Simulation summary

protolytic elimination of CH4 from Sn(CH3)3F + HF to form Sn(CH3)2F2 in the gas phase; PW6B95-D3(BJ)//ωB97X-D3(BJ) (remark: the same calculation in ωB97M-V missed its lab check on activation energies); activation enthalpy at 298 K (from separated reactants, singlet path) 68.6 kJ/mol
parallel bilayer of GaSe-type GaTe midway between AbbA BccB and AbbA CaaC stacking, stacking written from the bottom layer up, anion sites capitalized; LDA (remark: not checked against measurements); energy relative to AbbA BccB stacking 22.21 meV per unit cell; interlayer spacing between the facing atomic planes 3.460 Å
monoclinic hafnium(IV) oxide, nitrogen atom occupying an oxygen lattice site adjacent to a nitrogen atom occupying an oxygen lattice site, O sites with 3 Hf ligands, mean bond length 2.08 Å, and 3 Hf ligands, mean bond length 2.08 Å, net spin moment 1 μB when the charge is +1 and 0 μB when it is 0; HSE06 (remark: it has rearranged away from the named sites; one charge is never the lowest (negative U); such barriers missed their lab check, and real ones can be far lower); classical capture barrier from the configuration-coordinate curves (electron capture at charge +1) 1.17 eV; Marcus capture barrier (electron capture at charge +1) 0.34 eV
isolated Bi adatom at a close-packed step edge of Ag(100); PBEsol; energy at the step's foot relative to the terrace -0.240 eV
Al4Sb3As in P-43m, interstitial Co, an ordered alloy; HSE06 (remark: a lower state may be missing; this method missed its lab check); highest stable charge 1 e; lowest stable charge 0.00 e
bare Ru(0001) surface, ordered monolayer of the amine C18H39N (R-NH2 → RNH2*, R = octadecyl), 5.29 molecules per square nanometre, with 1 in the computational cell; optB88-vdW on rev-vdW-DF2 geometries (remark: not checked against measurements); reaction energy per molecule (from the uncoated surface and the gas, negative if favourable) -2.97 eV
substitutional Zn on an Hf site near the amorphous HfO2/amorphous In3GaZn2O8 interface, layer: amorphous HfO2, distance from interface 2: 0.9 Å, bonded atoms: 8 O; TASK (remark: one site in one model; shallow levels aren't counted; includes a wider rearrangement of the stack); stable charge with the Fermi level at the VBM of amorphous In3GaZn2O8 2 e; stable charge with the Fermi level at the CBM of amorphous In3GaZn2O8 -2 e
aqueous [Mn(C2H5NO2)(OH)(H2O)4]²⁺ ion, octahedral, quintet, ligand bound by 1 carboxyl O, protonated at amine N; ligand, in any protonation state: glycinate; B3LYP-D4/C-PCM with no outer waters; bond length from Mn to the ligand's carboxyl O 1.943 Å; bond length from Mn to hydroxide 1.802 Å; shortest bond length from Mn to water 2.088 Å; longest bond length from Mn to water 2.173 Å
monoanion [Ca(SO4)(OH)(H2O)5]⁻ in water solution, pentagonal bipyramidal, singlet, ligand bound by 1 sulfuryl O; ligand, in any protonation state: sulfate; ωB97M-V/SMD//B3LYP-D4 with 12 explicit outer waters; total intrinsic atomic orbital charge on the outer waters -0.22 e
S adsorbed on clean Cu(100), coverage 1.0 nm⁻², reaction S(g) → S(surface), surface unit cell of 1.01 nm²; rev-vdW-DF2//r2SCAN+rVV10 (remark: r2SCAN+rVV10 missed its lab check); mean reaction energy (from zero up to this coverage) -4.93 eV
amorphous In-Ga-O with In:Ga = 1:1, O atom (bonded to 2 In and 1 Ga; 3.39 Å from the defect) at interstitial H (charge -1; as H on metal; nearest metals In at 1.8 Å, In at 2.0 Å, Ga at 3.1 Å, Ga at 3.5 Å and Ga at 3.7 Å); HSE06 on r2SCAN geometries (remark: such values missed their lab check; a learned potential made the glass; usually not the lowest form at this charge); quadrupole coupling C_Q of ¹⁷O 5.72 MHz
clean InAs(110) surface, Si atom (in SiH3; bonded to 3 H, and to As of the surface) of the adsorbed product of the step SiH3(NiPr2) → SiH3* + NiPr2*, coverage 0.64 × 10¹⁴ cm⁻²; r2SCAN+rVV10 (remark: the product may have lower forms); shortest bond length Si-H 1.48 Å; longest bond length Si-H 1.49 Å; bond length Si-As (to the surface) 2.34 Å; height above the adsorbate-free surface's top heavy atom 1.2 Å
rutile tin(IV) oxide, gallium atom occupying a tin lattice site adjacent to an indium atom occupying a tin lattice site, charge -1, spin 1/2, about Cs symmetry, nucleus: Sn with 6 O at 2.05 to 2.09 Å, 3.61 Å from the atom with the most spin; PBEsol on HSE06 geometries; net spin on the atom (in its Voronoi cell) -0.001 electrons
monoclinic ZrO2 in P21/c, Ca on Zr's site next to Ge on Zr's site, in its lowest form at each charge; HSE06 (remark: not checked against measurements); relaxation volume (charge -2, Fermi level at the valence band top) 4.0 Å³; relaxation volume (charge -2, Fermi level at the conduction band bottom) 5.1 Å³; slope of the formation energy with tensile biaxial strain in the (001) plane (charge -2, Fermi level at the valence band top) -49 meV/%; slope of the formation energy with tensile strain under uniaxial stress along [100] (charge -2, Fermi level at the valence band top) -97 meV/%
amorphous Al2O3 between TiN(001) electrodes with 5.2 more O per nm², added Ti atom (bonded to 5 O at 1.85 to 2.01 Å and 1 N at 2.27 Å; 2.2 Å into the amorphous Al2O3 from the electrode's outer plane) at Ti on Al's site (2.2 Å into the amorphous Al2O3 from the electrode's outer plane) in a stack; PBEsol ΔSCF on r2SCAN geometries (remark: atoms' shifts narrowly missed their lab check; one small model of the interface; the stack has a lower, rebuilt form; a final state screened by an electron from the metal, up to 1 eV under the poorly screened one); core-level Ti 2p3/2 binding energy (from the Fermi level, calibrated to one measured line) 457.04 eV; core-level Ti 2p binding-energy shift (relative to the mean line inside the electrode without the defect) 1.55 eV; initial-state part of the Ti 2p shift (relative to the mean line inside the electrode without the defect) 1.38 eV; final-state (screening) part of the Ti 2p shift (relative to the mean line inside the electrode without the defect) 0.17 eV
amorphous In-Ga-Zn oxide (In:Ga:Zn = 3:2:1), O atom (neighbours Ga at 1.84 Å (which has 5 O), Ga at 1.87 Å (5 O), Zn at 1.94 Å (5 O); 2.4 Å from the defect) at interstitial H (charge -1; as H on metal; nearest metals In at 1.8 Å, Ga at 2.5 Å, Zn at 2.7 Å, In at 3.0 Å and Ga at 3.1 Å); HSE06 on r2SCAN geometries (remark: such values missed their lab check; a learned potential made the glass; usually not the lowest form at this charge); quadrupole coupling C_Q of ¹⁷O 5.39 MHz; field-gradient asymmetry η 0.45